{"compound": "KB3Se5", "space_group": "P21212", "method": "DD-r²SCANH with spin-orbit coupling", "DD-r2SCANH minimum direct gap minus fundamental gap [eV]": 0.32}
{"compound": "Li2Rh3As", "space_group": "P4/nmm", "method": "r²SCAN", "ρ [g/cm^3]": 8.85, "energy relative to the most stable decomposition products [meV per atom]": 26, "cohesive energy E_c [eV/atom]": 4.17, "electronic density of states at the Fermi level N(E_F) [per eV per atom]": 0.33}